Simulation summary

With HSE06+D3, we obtain for C$_{10}$H$_5$F$_5$Fe in P2$_1$/m, No. 11 a d$_{max}$ from H to its first coordination shell of 1.078 Å.
With HSE06+D3, we obtain for C$_{26}$H$_{12}$F$_2$N$_2$O$_4$ in P2$_1$/c, No. 14 (external pressure of 0.5 GPa) a d$_{max}$ from H to its first coordination shell of 1.083 Å and a change in cell volume of -4.422 %.
With HSE06+D3, we obtain for C$_6$H$_{10}$Cl$_4$N$_4$Sn in P-1, No. 2 (external pressure of 1 GPa) a d$_{max}$ from H to its first coordination shell of 1.078 Å and a change in cell volume of -8.441 %.
Calculations on H4MnO2Cl2 in C2/m (+3% uniaxial strain along [001]) with r2SCAN meta-GGA (remark: not the ground state) yield a d$_{max}$ from H to its first coordination shell of 0.977 Å and an average lateral strain of -0.768 %.
Calculations on C$_{20}$H$_{17}$N$_3$O$_3$ in P1, No. 1 with HSE06+D3 yield a d$_{max}$ from H to its first coordination shell of 1.094 Å.
Calculations on C$_4$H$_5$N$_3$O$_2$ in P1, No. 1 (external pressure of 3 GPa) with r2SCAN+D3(BJ) yield a d$_{max}$ from H to its first coordination shell of 1.085 Å and a change in cell volume of -12.36 %.
Calculations on C$_7$H$_6$ClNO$_2$ in P-1, No. 2 with HSE06+D3 yield a d$_{max}$ from H to its first coordination shell of 1.089 Å.
Calculations on C$_4$H$_4$GaI$_3$N$_2$ in P-1, No. 2 (-0.8% isotropic strain within the (001) plane) with r2SCAN+D3(BJ) yield a d$_{max}$ from H to its first coordination shell of 1.083 Å and an ε$_⊥$ (normal to the (001) plane) of 0.745 %.
Calculations on C$_6$H$_{14}$N$_2$Te$_{10}$ in P-1, No. 2 (uniaxially strained by -0.8% along [100]) with rVV10 yield a d$_{max}$ from H to its first coordination shell of 1.742 Å and an average lateral strain of 0.212 %.
With HSE06+D3, we obtain for C14H24Ge2 in C2/m (at 2 GPa) a d$_{max}$ from H to its first coordination shell of 1.089 Å and a change in cell volume of -12.38 %.
With r2SCAN+D3(BJ), we obtain for C$_{20}$H$_{14}$N$_2$S$_6$ in P2$_1$/c, No. 14 (external pressure of 4.5 GPa) a d$_{max}$ from H to its first coordination shell of 1.085 Å and a change in cell volume of -16.04 %.
Calculations on C26H12Br4FeO2S12 in C2/c (+1% biaxial strain in the (001) plane) with r2SCAN+D3(BJ) yield a d$_{max}$ from H to its first coordination shell of 1.083 Å.